* 3C-SiC in F-43m, No. 216, Si-site Co, 3C polytype, charge 0, spin 1/2, about Cs symmetry, nucleus: C with 3 Si at 1.87 to 1.90 Å and 1 Co at 1.93 Å, 1.93 Å from the atom with the most spin, mean of 2 alike: r²SCAN on HSE06 geometries (remark: in a test radical the isotropic part was over 25% off the all-electron value) isotropic ¹³C hyperfine coupling a -12.9 MHz, axial ¹³C hyperfine coupling b (A∥ = a + 2b) -4.99 MHz